Ca₃Ga₂O₆ (I4/mmm), [100] axis strained uniaxially by +2% by GW (G0W0@PBE) => reflectance at 589 nm 9.448 %, refractive index at 589 nm 1.887, extinction coefficient at 589 nm 0.000, refractive index at 193 nm 2.185, extinction coefficient at 193 nm 0.239